DFT results

Hf4ZnC2N in R-3m | r²SCAN | imaginary part of the dielectric constant due to interband transitions at 3 eV 14 | imaginary part of the dielectric constant due to interband transitions at 5 eV 8.0
C5H6N2OS in P21/c, No. 14 | r2SCAN+rVV10 | energy separation between the two highest valence bands 0.00 eV